1. TiFeGe (P63/mmc): DFT (PBEsol) electronic density of states near the Fermi level (within about 0.2 eV) 0.879 states/eV per atom
2. CS2 (P4_2/mnm, #136): DFT-LDA volume 23 Å^3/atom
3. VCo2Si2 (I4/mmm, #139): DFT (PBEsol) lowest optical phonon frequency at Γ (imaginary shown as negative) 133.1 cm-1
4. Ru6Co6CuNi3 (Fmm2): SevenNet-l3i5 (machine-learned potential) volume 12 Å^3/atom
5. Al3InAs2P2 (P3m1, #156), -1.5% uniaxial strain along [11-20]: DFT-LDA calculated minimum direct energy gap 1.568 eV
6. V7Cu (I4/mmm): r2SCAN+rVV10 volume 13 Å^3/atom
7. MoZr4N4 (I4/m, #87): PET-OMAD-S (machine-learned potential) (remark: without LO-TO splitting) highest-frequency Γ mode without LO–TO splitting 583 cm-1
8. SPF3 (Pnma, #62): B1WC calculated band gap 4.3 eV